Simulation summary

| formula | space group | system | functional | remark | top zone-centre optical mode [cm⁻¹] |
|---|---|---|---|---|---|
| ZrHfN | Cmmm, No. 65 | uniaxial strain ε = +1% along [010] | r²SCAN | without LO-TO splitting | 549 |